PET-OMat-S (machine-learned potential) predicts that rhombohedral SrHfH$_6$ in R$\bar{3}$m has an average volume per atom of 8 Å3/atom. PET-MAD-S 1.6 (machine-learned potential) predicts that MgO in Fm-3m (+3% uniaxial strain along [111]) has an E$_{strained}$ − E$_{unstrained}$ of 9.289 meV atom⁻¹ and a longitudinal stress in uniaxial tension (+) or compression (−) of 10.61 GPa. WC predicts that fluorite IrO$_2$ in Fm$\bar{3}$m has a DOS near E$_F$ (about ±0.2 eV) of 0.464 states/eV per atom and a Fermi-surface average of v$_F$ of 4.607 10⁵ m/s. r²SCAN gives rhombohedral Ge$_3$Ga$_2$Te$_6$ in R3m (remark: doubtful: it includes the strain energy of another functional's geometry) a ΔH$_f$ of -0.1 eV per atom.